According to HISS, P incorporated in place of trivalent Ge (bonded to three Ge) near the interface of the HfO2/Ge(001) stack (0.6 Å from the bottom HfO2/Ge(001) interface (interface 2), on the Ge side) (remark: one site in one model; includes a wider rearrangement of the stack; not checked against measurements) has a passivation reaction energy (negative if exothermic) exchanging atoms with black P and Ge (Fermi level at mid-gap of Ge) of -0.81 eV.